At the r²SCAN level, cubic AgNi$_{2}$Sn (space group Fm-3m) shows an E$_{form}$ of 0.0 eV per atom.

At the WC level, tetragonal TaRe (space group P4/nmm) (remark: doubtful: it includes the strain energy of another functional's geometry) shows an E$_{form}$ of -0.1 eV per atom.

According to r²SCAN, hexagonal YAuGa (space group P6$_{3}$/mmc) has an E$_{form}$ of -0.9 eV per atom.

At the PET-MAD-S 1.6 (machine-learned potential) level, Nb2MoN3 (space group P-6m2) shows an E$_{form}$ of -1.0 eV per atom.